First-principles data

| Compound | System | Method | Remark | Initial-state O 1s binding energy relative to the average for oxygen in the defect-free film [eV] | Defect-induced initial-state shift in the O 1s binding energy of the same atom [eV] |
|---|---|---|---|---|---|
| InGaZnO₄ in the amorphous state | O atom (bonded to 2 In, 1 Ga and 1 Zn; 3.81 Å from the defect) at interstitial H (charge -1; as H on metal; nearest metals Zn at 1.6 Å, Ga at 1.8 Å, Ga at 2.7 Å, In at 3.1 Å and Ga at 3.3 Å) | r2SCAN | not checked against measurements; a learned potential made the glass; usually not the lowest form at this charge; without the cell's charged background, about 0.2 eV higher per unit of positive charge; with the core hole its sign may differ | -0.06 | -0.28 |